Calculated properties

[HSE06 on r2SCAN+rVV10 geometries] wz-ZnO with Mg on 50% of all cation sites, ordered into alternate cation layers along c, Zn₂₄Mg₂₄O₄₈ cell relaxed to zero stress, spatially uniform P reversal passing through the layered hexagonal configuration (remark: not checked against measurements): ferroelectric switching barrier = 48.2 meV per formula unit
[r2SCAN+rVV10] wurtzite GaN with Sc on 33.3% of the cation sites, (0001) film at 0% biaxial strain, one quasi-random Ga32Sc16N48 cell, lowest unconstrained path found for polarization reversal in 48 formula units (remark: not checked against measurements): ferroelectric switching barrier = 87.6 meV per formula unit
[PBEsol] polar o-HfO₂ co-doped on the cation sublattice with Sc (12.5%) and Nb (12.5%), σ = 0, Hf₂₄Sc₄Nb₄O₆₄ SQS (one configuration), lowest path found for P reversal of 32 f.u., no constraint on the path (remark: not checked against measurements): ferroelectric switching barrier = 51.2 meV per formula unit
[PBEsol] La-substituted wurtzite GaN (16.7% cation-site substitution), (0001) film, -1% biaxial strain, Ga₄₀La₈N₄₈ SQS cell, homogeneous polarization switching via the h-BN-like structure (remark: not checked against measurements): ferroelectric switching barrier = 442.9 meV per formula unit, ΔE between final and initial polarization states, E_final − E_initial, with dopants kept on their original sites = 9.9 meV per formula unit, P_sp (half the switching charge along c) = 124.1 μC cm⁻²
[PBEsol] polar orthorhombic (Pca21) ZrO2 with uncompensated vacancies on 1.56% of the O sites, stress-free, Zr32O63 cell, uniform polarization reversal through the tetragonal structure (remark: not checked against measurements): ferroelectric switching barrier = 41.3 meV per formula unit, ΔE between final and initial polarization states, E_final − E_initial, with dopants kept on their original sites = 0.1 meV per formula unit, P_sp (half the switching charge along c) = 55.4 μC cm⁻²
[PBEsol] polar o-HfO₂ with 6.25% of the cations replaced by Al and 1.56% of the O sites left vacant as compensation, (001) thin film, in-plane biaxial strain +1%, one Hf₃₀Al₂O₆₃ quasirandom supercell, homogeneous ferroelectric switching with the path passing through the tetragonal polymorph (remark: not checked against measurements; the tetragonal structure is no minimum here, so the path may pass by others): ferroelectric switching barrier = 42.3 meV per formula unit, ΔE between final and initial polarization states, E_final − E_initial, with dopants kept on their original sites = 32.3 meV per formula unit, P_sp (half the switching charge along c) = 41.6 μC cm⁻²
[r2SCAN] polar o-HfO₂ co-doped on the cation sublattice with Gd (12.5%) and Nb (12.5%), σ = 0, Hf₂₄Gd₄Nb₄O₆₄ SQS (one configuration), lowest path found for P reversal of 32 f.u., no constraint on the path (remark: not checked against measurements): ferroelectric switching barrier = 23.1 meV per formula unit
[r2SCAN] ferroelectric orthorhombic (Pca2_1) HfO₂ with 4.69% uncompensated oxygen vacancies (per O site), stress-free conditions, Hf₃₂O₆₁ computational cell, concerted polarization reversal of the whole cell via the tetragonal state (remark: not checked against measurements): ferroelectric switching barrier = 77.4 meV per formula unit, ΔE between final and initial polarization states, E_final − E_initial, with dopants kept on their original sites = 0.0 meV per formula unit, P_sp (half the switching charge along c) = 53.9 μC cm⁻²
[LDA] GaN (wurtzite), Mg content 8.33% and Nb content 4.17% of cation sites, zero stress, single Ga₄₂Mg₄Nb₂N₄₈ SQS, homogeneous polarization switching via the nonpolar h-BN-like phase (remark: not checked against measurements): ferroelectric switching barrier = 381.4 meV per formula unit, ΔE between final and initial polarization states, E_final − E_initial, with dopants kept on their original sites = 3.5 meV per formula unit, P_sp (half the switching charge along c) = 133.0 μC cm⁻²
[RPA@r2SCAN on r2SCAN+rVV10 geometries] noncentrosymmetric orthorhombic Pca2₁ polymorph of ZrO₂, (001) film, biaxial strain ε = +2%, uniform switching, oxygen passing through the cation planes via the Pbcm structure (remark: not checked against measurements): ferroelectric switching barrier = 146.0 meV per formula unit
[r2SCAN+rVV10] polar orthorhombic ZrO₂ (space group 29) with a cation-site Ti fraction of 3.12%, cell relaxed to zero stress, single Zr₃₁TiO₆₄ SQS, all units switched together through Pbcm, oxygen penetrating the cation planes (remark: not checked against measurements): ferroelectric switching barrier = 122.9 meV per formula unit, ΔE between final and initial polarization states, E_final − E_initial, with dopants kept on their original sites = 0.1 meV per formula unit, P_sp (half the switching charge along c) = 67.3 μC cm⁻²
[HSE06 on r2SCAN+rVV10 geometries] polar o-HfO₂ with 18.8% of the cations replaced by Sc and 4.69% of the O sites left vacant as compensation, σ = 0, Hf₂₆Sc₆O₆₁ SQS (one configuration), lowest path found for P reversal of 32 f.u., no constraint on the path (remark: not checked against measurements; the polar phase is strongly distorted; a more distorted form of the stress-free polar phase is lower): ferroelectric switching barrier = 45.0 meV per formula unit
[r2SCAN+rVV10] B-substituted wurtzite AlN (8.33% cation-site substitution), (0001) epitaxial film, -2% biaxial strain, alloy modeled by one Al₄₄B₄N₄₈ SQS, polarization reversal of 48 formula units along the lowest path found without constraints (remark: not checked against measurements): ferroelectric switching barrier = 92.2 meV per formula unit
[PBEsol] polar o-phase of ZrO₂ (Pca2_1) with Sn substituting 6.25% of the cations and 3.12% of the O sites left vacant without charge compensation, all stresses relaxed to zero, one SQS model Zr₃₀Sn₂O₆₂, homogeneous (not domain-wall) switching with polar and spacer layers swapped (remark: not checked against measurements): ferroelectric switching barrier = 53.1 meV per formula unit, ΔE between final and initial polarization states, E_final − E_initial, with dopants kept on their original sites = 42.5 meV per formula unit, P_sp (half the switching charge along c) = 48.9 μC cm⁻²
[r2SCAN+rVV10] noncentrosymmetric orthorhombic Pca2₁ polymorph of HfO₂, (111) film, biaxial strain ε = -2%, uniform switching, spacer layer becoming polar and polar layer becoming spacer (remark: not checked against measurements): ferroelectric switching barrier = 69.9 meV per formula unit, P_sp (half the switching charge along c) = 57.9 μC cm⁻², out-of-plane spontaneous polarisation = 34.6 μC cm⁻²
[HSE06 on r2SCAN+rVV10 geometries] polar orthorhombic (Pca21) ZrO2 with Ca on 3.12% of the cation sites and compensating vacancies on 1.56% of the O sites, (111) film at -3% biaxial strain, one quasi-random Zr31CaO63 cell, uniform polarization reversal with oxygen crossing the cation planes, through Pbcm (remark: not checked against measurements): ferroelectric switching barrier = 140.0 meV per formula unit
[PBEsol] polar orthorhombic (Pca21) HfO2 with Ce on 6.25% of the cation sites, (111) film at +1% biaxial strain, one quasi-random Hf30Ce2O64 cell, uniform polarization reversal with oxygen crossing the cation planes, through Pbcm (remark: not checked against measurements): ferroelectric switching barrier = 172.9 meV per formula unit, ΔE between final and initial polarization states, E_final − E_initial, with dopants kept on their original sites = -3.0 meV per formula unit, P_sp (half the switching charge along c) = 70.6 μC cm⁻²
[HSE06 on r2SCAN+rVV10 geometries] polar orthorhombic Hf₀.₅Zr₀.₅O₂ (space group 29) with a cation-site Ge fraction of 6.25%, biaxially strained (-3%) (001) film, single Hf₁₅Zr₁₅Ge₂O₆₄ SQS, coherent polarization reversal, O-crossing path through Pbcm (cation planes traversed) (remark: not checked against measurements): ferroelectric switching barrier = 140.3 meV per formula unit
[PBEsol] polar orthorhombic Hf₀.₂₅Zr₀.₇₅O₂ (space group 29) with a cation-site Ce fraction of 6.25%, 0 GPa, one Zr₂₃Hf₇Ce₂O₆₄ quasirandom supercell, spatially uniform +P to −P switching, tetragonal pathway (remark: not checked against measurements): ferroelectric switching barrier = 38.0 meV per formula unit, ΔE between final and initial polarization states, E_final − E_initial, with dopants kept on their original sites = 2.3 meV per formula unit, P_sp (half the switching charge along c) = 51.8 μC cm⁻²
[PBEsol] hexagonal wurtzite AlN with compensating cation and N vacancies at sublattice site fractions of 4.17% and 4.17% respectively, Al₄₆N₄₆ cell relaxed to zero stress, spatially uniform P reversal passing through the layered hexagonal configuration (remark: not checked against measurements): ferroelectric switching barrier = 117.4 meV per formula unit, ΔE between final and initial polarization states, E_final − E_initial, with dopants kept on their original sites = -0.1 meV per formula unit
[HSE06 on r2SCAN+rVV10 geometries] wurtzite GaN with Sc on 25% of the cation sites, with the dopants filling whole columns along c, stress-free, Ga36Sc12N48 cell, uniform polarization reversal through the layered hexagonal structure (remark: not checked against measurements): ferroelectric switching barrier = 285.9 meV per formula unit
[r2SCAN+rVV10] Al–Ga co-doped polar o-phase Hf₀.₅Zr₀.₅O₂ (Pca2_1) with Al on 3.12% and Ga on 3.12% of cation sites, compensated by vacancies on 1.56% of O sites, cell relaxed to zero stress, single Hf₁₅Zr₁₅AlGaO₆₃ SQS, all units switched together through Pbcm, oxygen penetrating the cation planes (remark: not checked against measurements): ferroelectric switching barrier = 137.1 meV per formula unit, ΔE between final and initial polarization states, E_final − E_initial, with dopants kept on their original sites = 7.9 meV per formula unit, P_sp (half the switching charge along c) = 71.7 μC cm⁻²
[r2SCAN+rVV10] La–Gd co-doped polar o-phase ZrO₂ (Pca2_1) with La on 3.12% and Gd on 3.12% of cation sites, compensated by vacancies on 1.56% of O sites, 0 GPa, one Zr₃₀LaGdO₆₃ quasirandom supercell, spatially uniform +P to −P switching, tetragonal pathway (remark: not checked against measurements): ferroelectric switching barrier = 37.7 meV per formula unit, ΔE between final and initial polarization states, E_final − E_initial, with dopants kept on their original sites = 28.0 meV per formula unit, P_sp (half the switching charge along c) = 47.3 μC cm⁻²
[PBEsol] polar orthorhombic (Pca21) Hf0.5Zr0.5O2 with Sn on 6.25% of the cation sites, stress-free, one quasi-random Hf15Zr15Sn2O64 cell, uniform polarization reversal through the tetragonal structure (remark: not checked against measurements): ferroelectric switching barrier = 54.5 meV per formula unit, ΔE between final and initial polarization states, E_final − E_initial, with dopants kept on their original sites = 1.0 meV per formula unit, P_sp (half the switching charge along c) = 52.8 μC cm⁻²
[PBEsol] polar orthorhombic (Pca21) ZrO2 with La on 3.12% of the cation sites, Ga on 3.12% of the cation sites and compensating vacancies on 1.56% of the O sites, stress-free, one quasi-random Zr30LaGaO63 cell, uniform polarization reversal with oxygen crossing the cation planes, through Pbcm (remark: not checked against measurements): ferroelectric switching barrier = 123.3 meV per formula unit, ΔE between final and initial polarization states, E_final − E_initial, with dopants kept on their original sites = -2.1 meV per formula unit, P_sp (half the switching charge along c) = 66.4 μC cm⁻²
[PBEsol] La-substituted wurtzite AlN (8.33% cation-site substitution), σ = 0, Al₄₄La₄N₄₈ SQS (one configuration), lowest path found for P reversal of 48 f.u., no constraint on the path (remark: not checked against measurements): ferroelectric switching barrier = 58.1 meV per formula unit
[LDA] Hf₀.₅Zr₀.₅O₂:(Nb,N) in the polar Pca2₁ phase, 6.25% cation-site Nb and 3.12% anion-site N, all stresses relaxed to zero, one SQS model Hf₁₅Zr₁₅Nb₂O₆₂N₂, homogeneous (not domain-wall) switching with polar and spacer layers swapped (remark: not checked against measurements; another path to the same state is lower): ferroelectric switching barrier = 134.5 meV per formula unit
[r2SCAN] polar o-ZrO₂ with 6.25% of the cations replaced by Gd and 1.56% of the O sites left vacant as compensation, (001)-oriented film at -1% epitaxial strain, biaxial, one Zr₃₀Gd₂O₆₃ special quasirandom structure, uniform switching in which polar layers become spacers and vice versa (remark: not checked against measurements): ferroelectric switching barrier = 24.0 meV per formula unit, ΔE between final and initial polarization states, E_final − E_initial, with dopants kept on their original sites = 9.3 meV per formula unit, P_sp (half the switching charge along c) = 48.7 μC cm⁻²
[r2SCAN+rVV10] polar orthorhombic (Pca21) Hf0.5Zr0.5O2 with Cr on 6.25% of the cation sites and compensating vacancies on 1.56% of the O sites, stress-free, one quasi-random Hf15Zr15Cr2O63 cell, lowest unconstrained path found for polarization reversal in 32 formula units (remark: not checked against measurements; the saddle is unconfirmed): ferroelectric switching barrier = 40.1 meV per formula unit
[PBEsol] polar o-Hf₀.₅Zr₀.₅O₂ with 6.25% of the cations replaced by Y and 1.56% of the O sites left vacant as compensation, (001) epitaxial film, 0% biaxial strain, alloy modeled by one Hf₁₅Zr₁₅Y₂O₆₃ SQS, polarization reversal of 32 formula units along the lowest path found without constraints (remark: not checked against measurements; the path passes a structure below both polar states): ferroelectric switching barrier = 31.1 meV per formula unit
[r2SCAN] Sc-substituted wurtzite AlN (25% cation-site substitution), (0001) epitaxial film, 0% biaxial strain, alloy modeled by one Al₃₆Sc₁₂N₄₈ SQS, polarization reversal of 48 formula units along the lowest path found without constraints (remark: not checked against measurements): ferroelectric switching barrier = 74.4 meV per formula unit
[r2SCAN+rVV10] polar orthorhombic ZrO₂ (space group 29) with a cation-site Te fraction of 6.25%, 0 GPa, one Zr₃₀Te₂O₆₄ quasirandom supercell, spatially uniform +P to −P switching, tetragonal pathway (remark: not checked against measurements): ferroelectric switching barrier = 60.0 meV per formula unit, ΔE between final and initial polarization states, E_final − E_initial, with dopants kept on their original sites = 2.9 meV per formula unit, P_sp (half the switching charge along c) = 49.8 μC cm⁻²